InGaZnO$_4$ (amorphous, low density, 5.53 g/cm³), O atom (bonded to 1 In, 1 Ga and 1 Zn; 2.51 Å from the defect) at an O vacancy holding one H (charge -1; as H on metal; the missing O was bonded to 1 Ga and 2 Zn; nearest metals Zn at 1.8 Å, Zn at 2.5 Å, Ga at 2.7 Å, Zn at 3.4 Å and Ga at 3.8 Å) by r²SCAN (remark: not checked against measurements; a learned potential made the glass; metals trap two of the electrons, and in HSE06 such forms are almost never as stable as charge +1; without the cell's charged background, about 0.2 eV higher per unit of positive charge; with the core hole its sign may differ) => O 1s binding energy shift in the initial-state approximation, relative to the O mean in the pristine film 0.13 eV, initial-state O 1s core-level binding energy shift relative to the same atom in the defect-free structure 0.25 eV